We ran PBE+D3(BJ) on SbVSe4 (space group P-6m2) (spins ferromagnetic) and found that its electronic density of states near the Fermi level (within about 0.4 eV) is 0.508 states/eV per atom, its spin polarization near E_F is -10.57 % and its highest spin moment of any atom is 0.943 μ_B.
When Zn7S4Se3 (space group R3m) (R3m order with 43% unlike pairs) is calculated with LDA, the energy per atom referenced to the R3m-ordered phase with 29% unlike pairs is 0.132 meV/atom.
When 2H delafossite AuAlO2 (-0.5% (0001) biaxial strain) is calculated with PBE+D3, the calculated electronic band gap is 0.63 eV.
We ran PBE on Au4AlGa3O8 (space group No. 164) and found that its mass per unit volume is 9.746 g/cm3, its avg. NN distance r_NN is 2.033 Å, its lattice constant a is 3.021 Å, its c is 24.83 Å and its average distance from the Au site to its 2 nearest neighbors is 2.113 Å.
When TaSTe (space group No. 187) is calculated with PBE+D3(BJ), the electronic density of states near the Fermi level (within about 0.2 eV) is 1.107 states/eV per atom, the elastic stiffness c11 is 47.84 GPa, the elastic stiffness c12 is 64.93 GPa, the elastic stiffness c13 is 23.73 GPa, the elastic stiffness c33 is 72.09 GPa and the elastic stiffness c44 is 16.18 GPa.
We ran r2SCAN on W3HfSe6Te2 (space group No. 187) (remark: doubtful: it includes the strain energy of another functional's geometry) and found that its formation energy from the elements is -0.62 eV per atom.
We ran SevenNet-l3i5 (machine-learned potential) on MnCoPd3Cu3 (space group No. 25) and found that its volume per atom is 13.7 Å³ per atom.
We ran PBEsol on TaWNi6 (space group No. 187) (-1.6% (0001) biaxial strain) and found that its electronic density of states near the Fermi level (within about 0.2 eV) is 0.508 states/eV per atom, its ΔE vs. the undeformed cell is 10.27 meV/atom and its average in-plane stress (tensile positive) is -9.169 GPa.